| Formula | Space group | Case | Theory | Remark | Formation energy [eV per atom] |
|---|---|---|---|---|---|
| PbSi4C3Ge2 | Cm | - | r2SCAN | - | 0.33 |
| Ir2CdGe2 | I4/mmm | - | MS-PBEl | doubtful: it includes the strain energy of another functional's geometry | -0.09 |
| Mg4Cd2Te5Se | P1 | - | LDA | - | -0.68 |
| Ir2CoSi6 | P-3m1 | - | PBEsol | - | -0.55 |
| AgSO4 | I-4 | - | HSE06 | - | -0.83 |
| GaTa3 | Pm-3n | - | rSCAN | - | -0.12 |
| NaK3N4Br2 | Cm | - | optB88-vdW | - | -0.97 |
| Pd3Nb3Ti3ZrHf2 | Cmm2 | - | r2SCAN | - | -0.33 |
| KAgTe | P63/mmc | - | SevenNet-l3i5 (machine-learned potential) | - | -0.66 |
| TiPd2Sn | P4/mmm | - | HSE06 | doubtful: it includes the strain energy of another functional's geometry | -0.67 |
| TeAsCl | P3m1 | - | RPA@r2SCAN | - | -0.34 |
| Li3TaS4 | P-43m | - | PET-OMat-S (machine-learned potential) | - | -1.20 |
| ScLu3C2F4 | Cm | - | SevenNet-l3i5+D3(BJ) (machine-learned potential) | - | -2.51 |
| Al3MoSc4 | I4/mmm | - | PET-OMat-S (machine-learned potential) | - | -0.34 |
| CaSc2SnO6 | R3 | - | PBEsol | - | -2.95 |
| AuTa | P4/nmm | 4 + 4 superlattice | PBEsol | - | -0.09 |